{"formula": "Sn2In2Ag3", "sg": "C2/m", "xc": "r2SCAN", "absorption of a small sphere in water (400 to 700 nm) [μm²/μm³]": 12, "absorption of a small sphere in water (700 to 1350 nm) [μm²/μm³]": 2.6}
{"formula": "Cu2Pt3Sc2", "sg": "C2/m", "xc": "r2SCAN", "absorption of a small sphere in water (400 to 700 nm) [μm²/μm³]": 19, "absorption of a small sphere in water (700 to 1350 nm) [μm²/μm³]": 5.5}
{"formula": "Zr4HfO", "sg": "C2/c", "xc": "r2SCAN", "absorption of a small sphere in water (400 to 700 nm) [μm²/μm³]": 13, "absorption of a small sphere in water (700 to 1350 nm) [μm²/μm³]": 4.5}
{"formula": "CuPd2Hf", "sg": "Pmmn", "xc": "r2SCAN", "absorption of a small sphere in water (400 to 700 nm) [μm²/μm³]": 13, "absorption of a small sphere in water (700 to 1350 nm) [μm²/μm³]": 7.2}